{"compound": "HfSiO₄", "space_group": "P2₁/c, monoclinic", "system": "on the lattice of GeSiO4", "method": "PBE0@PBE", "theoretical smallest direct gap [eV]": 6.430}